Computed values

a mean-field microkinetic model on r²SCAN+rVV10//rev-vdW-DF2 (worse than guessing on published processes) run on thermal ALD of Co on Co(0001) from Co(CH2CHCH2)(CO)3, then H2O, doses: 10 Pa for 2 s then 100 Pa for 10 s, with 5 s purges (remark: this model missed its lab check; the model has no sink for the precursor's carbon, so any that stays limits growth; saturation is unsure, as dense layers rebuild the surface; unlimited, CVD-like growth from an endless supply of gas, with solid C favoured; the precursor alone deposits more if its residues can form a compound) finished: net Co deposition per ALD cycle at 300 °C = 17 atoms/nm², net Co deposition per ALD cycle at 400 °C = 27 atoms/nm²